First-principles data

Q: What does r²SCAN+rVV10 give for a W atom (in F5W; bonded to 5 F, and to 2 O of the surface) of the adsorbed product of the step O-H* + WF6 → O-WF5* + HF on surface-hydroxylated m-HfO2(-111) (2.3 OH_t and 2.3 OH_br per nm²) (coverage 0.76 per nm²) (remark: the product may have lower forms)?
A: The minimum bond distance r_min(W–F) is 1.84 Å, the maximum W–F bond length is 2.15 Å, the shortest W(adsorbate)–O(surface) bond length is 1.70 Å, the longest W–O(surf) bond length is 1.98 Å and the Δz above the uppermost heavy atom of the adsorbate-free surface is 0.9 Å.

Task: estimate the r²SCAN+rVV10 result for a W atom (bonded to 6 F, and to O of the surface) of intact adsorbed WF6 on Ir(111)-(2×2) with 0.25 ML of O in fcc sites (coverage 0.98 per nm²) (remark: partly dissociated, with a bond stretched by over 18%; a bond of the surface opens).
Answer: minimum bond distance r_min(W–F) 1.85 Å, maximum W–F bond length 2.20 Å, W(adsorbate)-O(surface) bond distance 1.79 Å and Δz above the uppermost heavy atom of the adsorbate-free surface 2.2 Å

Q: What does r²SCAN+rVV10 give for a W atom (in F5W; bonded to 5 F, and to N of the surface) of the adsorbed product of the step N-H* + WF6 → N-WF5* + HF on (10-10)-oriented AlN whose outermost Al atoms each carry one NH2 and whose outermost N atoms each carry one H (coverage 1.08 per nm²) (remark: the product may have lower forms)?
A: The minimum bond distance r_min(W–F) is 1.86 Å, the maximum W–F bond length is 1.98 Å, the W(adsorbate)-N(surface) bond distance is 1.77 Å and the Δz above the uppermost heavy atom of the adsorbate-free surface is 1.5 Å.